DFT results

optB88-vdW//r2SCAN+rVV10 run on NH2/NH-terminated amorphous Si3N4 (4.3 NH2/nm², 4.3 NH/nm²), HfCl4 adsorbed on a full inhibitor layer of dichlorodimethylsilane (bound by SiMe2Cl2 + H* → SiC2H6Cl* + HCl; 2.6 per nm²), less one molecule per cell,, 1.16 nm² cell (remark: not checked against measurements; one patch of a glass that a learned potential made; the slab has a lower form) finished: molecular adsorption energy, E(surface + molecule) − E(surface) − E(molecule) = -1.63 eV
RPBE//r2SCAN+rVV10 run on bare Ru(0001), bis(tert-butylimido)bis(dimethylamido)molybdenum adsorbed, 1.57 nm² cell (remark: not checked against measurements) finished: molecular adsorption energy, E(surface + molecule) − E(surface) − E(molecule) = 0.56 eV